r2SCAN+rVV10 predicts that P_Al at the CSL interface between NiAl(110) and bilayer graphene (most favourable site, one solute atom every 1.04 nm², surface cells coinciding 9:20, rotation angle 30°, graphene strained 0.8%/-1.2%) (remark: an idealized interface, with no sites tried inside the graphene) has a shortest P-Ni distance from the solute of 2.34 Å, a shortest P-Al distance from the solute of 2.88 Å, a Bader charge of the P solute of -0.60 e and a Voronoi volume of the P solute of 14.8 Å³.